Calculated properties

r2SCAN+rVV10 gives amorphous As28Ge23Se32S17 (remark: a learned potential made the glass) a density of 4.014 g cm⁻³, a modulus of elasticity of 20.671 GPa, a mean number of nearest neighbours of 2.723, an average bond length d_avg of 2.386 angstrom and an energy of formation from the elements of -0.116 eV per atom.